First-principles data

Within r²SCAN, the (001) surface plane of orthorhombic Lu2Ir2Ga in Immm is found to have a specific surface energy of 1.37 J/m^2.
Within r2SCAN+rVV10, tetragonal Zn3Al in I4/mmm is found to have an E_form of 0.04 eV per atom.
antiperovskite La3InO in Pm-3m was studied in r2SCAN+rVV10, where its mass density equals 7.01 g cm⁻³, its ΔE vs. competing phases equals -75 meV per atom, its E_coh equals 5.26 eV per atom and its total density of states (TDOS) at EF equals 0.52 per eV per atom.
tetragonal ScAu2 in I4/mmm was studied in r²SCAN, where its mass density equals 13.27 g cm⁻³, its ΔE vs. competing phases equals -94 meV per atom, its E_coh equals 4.50 eV per atom and its total density of states (TDOS) at EF equals 0.34 per eV per atom.
Within r2SCAN+rVV10, the (110) surface plane of tetragonal La2AsSe in P4/mmm is found to have a work function Φ of 2.70 eV.
Within r2SCAN+rVV10, trigonal BaGaGeH in P3m1 is found to have a net magnetization of 0.00 μ_B/atom.
trigonal LuGaCl in P-3m1 was studied in r2SCAN+rVV10, where its net magnetization equals 0.00 μ_B/atom.
The (11-23) surface plane of hexagonal ScAuGe in P6_3mc was studied in r²SCAN, where its specific surface energy equals 1.35 J/m^2.